First-principles data

Q: What does r2SCAN and HSE06 give for IrPdLaO6 [P-31c]?
A: The static dielectric constant κ is 17.7.

Q: What does r2SCAN and r2SCAN+rVV10 give for SiAsS [P-1]?
A: The static dielectric constant κ is 8.1.

Task: estimate the r2SCAN result for In2Cu2SiS6 [Cc].
Answer: static dielectric constant κ 12.0

Task: estimate the PBEsol+U result for V3SrO7 [Pmmn].
Answer: static dielectric constant κ 8.5

Task: estimate the r2SCAN result for ZrHfSi2O8 [I-4m2].
Answer: static dielectric constant κ 12.0

Task: estimate the r2SCAN result for Pt4SeS3 [P-4m2].
Answer: static dielectric constant κ 14.3

Task: estimate the r2SCAN result for LiAuF6 [R-3].
Answer: static dielectric constant κ 5.2

Task: estimate the r2SCAN and r2SCAN+rVV10 result for Sb2SeS2 [R-3m].
Answer: static dielectric constant κ 194.0

Q: What does r2SCAN and r2SCAN+rVV10 give for BPS4 [I222]?
A: The static dielectric constant κ is 5.6.

Q: What does r2SCAN give for Ag2Ba2TeSeF2 [P4mm]?
A: The static dielectric constant κ is 13.9.

Q: What does r2SCAN give for cesium metaniobate (CsNbO3) [P21/c]?
A: The static dielectric constant κ is 12.6.

Q: What does r2SCAN and r2SCAN+rVV10 give for Cs2P2S6 [Immm]?
A: The static dielectric constant κ is 5.3.